Computed values

| Compound | Symmetry | System | Method | Remark | Result | measured |
|---|---|---|---|---|---|---|
| Mg₂CdWSe₆ | Imm2 | - | TPSS | doubtful: the gap is so narrow that the bands may be inverted | orientationally averaged effective hole mass (harmonic average) 0.451 m0 | - |
| rubidium silicofluoride | Fm-3m | - | PBEsol | doubtful | orientationally averaged effective hole mass (harmonic average) 8.389 m0 | - |
| alpha-diiron trioxide | - | biaxially strained by +4.5% in the (0001) plane | PBE | doubtful: the run may have ended in a false, metastable or unconverged electronic or spin state | orientationally averaged effective hole mass (harmonic average) 1.262 m0; maximum spin magnetic moment on a single atom 3.697 μB | unstrained Fe2O3 (α, R-3c): ordered moment 4.9 μB (for Fe) |
| Al3BAs4 | Cm | - | PBEsol | - | orientationally averaged effective hole mass (harmonic average) 0.211 m0 | - |
| strontium magnesium niobate | P-3m1 | +1% uniaxial deformation along [11-20], cell otherwise fixed | PBE | doubtful | orientationally averaged effective hole mass (harmonic average) 1.291 m0 | - |
| Sb₂STe₂ | R3m | - | GLLB-SC | - | orientationally averaged effective hole mass (harmonic average) 0.135 m0 | - |
| Ga₆Se₅S | Cm | - | PBE+D3 | - | orientationally averaged effective hole mass (harmonic average) 0.234 m0 | - |
| lanthanum metaborate | C2 | - | LAK | - | orientationally averaged effective hole mass (harmonic average) 3.247 m0 | - |
| CsKMgSe₂ | P-4m2 | under an applied pressure of 1.5 GPa | LDA | doubtful | orientationally averaged effective hole mass (harmonic average) 1.171 m0 | - |
| Y₂Lu₅GaN₈ | P4/mmm | - | r2SCAN | - | orientationally averaged effective hole mass (harmonic average) 0.306 m0; isotropic shear modulus μ (Hill approximation) 136.7 GPa; Hill-averaged Young's modulus 327.5 GPa; single-crystal elastic constant C11 354.7 GPa; single-crystal elastic constant C12 85.20 GPa | - |
| HfGe₂SiO₈ | Cmmm | - | PBEsol | - | orientationally averaged effective hole mass (harmonic average) 1.685 m0 | - |
| SbTiNbO₆ | P-1 | biaxially strained by -0.5% in the (001) plane | r2SCAN | - | orientationally averaged effective hole mass (harmonic average) 1.113 m0; strain energy per atom 0.576 meV/atom; average in-plane stress (σxx + σyy)/2 (tensile > 0) -1.175 GPa | - |
| lithium tetrathiophosphate | I-42m | uniaxial strain ∥ [110]: +2% | PBEsol | doubtful | orientationally averaged effective hole mass (harmonic average) 1.217 m0 | - |
| lanthanum orthotantalate | P-4m2 | fixed LuTaO₄ cell | PBE | doubtful | orientationally averaged effective hole mass (harmonic average) 1.107 m0 | - |
| YSc₃InN₅ | Imm2 | - | r2SCAN | - | orientationally averaged effective hole mass (harmonic average) 0.458 m0 | - |
| boron nitride | P6₃/mmc | biaxially strained by +1% in the (0001) plane | rVV10 | doubtful | orientationally averaged effective hole mass (harmonic average) 1.175 m0 | - |
| Sc₂Ga₂YN₅ | I-4m2 | - | PBEsol | doubtful | orientationally averaged effective hole mass (harmonic average) 1.150 m0 | - |
| ordered Ge₂.₅Si₀.₅N₄ | I-4 | +2% (001) biaxial strain, out-of-plane dimension fixed | LAK | doubtful | orientationally averaged effective hole mass (harmonic average) 1.547 m0 | - |
| LiLaTi2O6 | I-42m | at 4.5 GPa | PBE | doubtful | orientationally averaged effective hole mass (harmonic average) 2.475 m0 | - |
| magnesium silicon arsenide | Pna2₁ | - | LDA | - | orientationally averaged effective hole mass (harmonic average) 0.279 m0 | - |
| brannerite-type zinc metavanadate | - | - | r2SCAN | - | orientationally averaged effective hole mass (harmonic average) 1.258 m0 | - |
| CuAu-ordered Ga2AsP | P-4m2 | -4.5% biaxial strain in the (001) plane | WC | - | orientationally averaged effective hole mass (harmonic average) 0.152 m0 | - |
| ordered Ga₀.₂₅Al₀.₇₅N | Pm | biaxially strained by -1% in the (010) plane | LDA | - | orientationally averaged effective hole mass (harmonic average) 0.636 m0 | - |
| Cd3ZnTe4 | Cm | - | GLLB-SC | - | orientationally averaged effective hole mass (harmonic average) 0.240 m0 | - |